Simulation summary

r2SCAN molecular dynamics run on cubic SiGe (space group F4̄3m), recoiling Ge atom, bonded to 4 Si, 144-atom cell at 0 K, kicked along [-0.08 -1 -0.75], 33° from pointing at a bonded neighbour, on a line that passes 0.6 Å from the Ge atom 3.9 Å ahead, one trajectory after a recoil of 17.2 eV finished: residual Ge vacancy count = 0.00, residual Si vacancy count = 0.00, residual misplaced atom count (interstitial, shifted or anti-site) = 2, number of same-species replacements = 0.00, final PKA displacement = 1.2 Å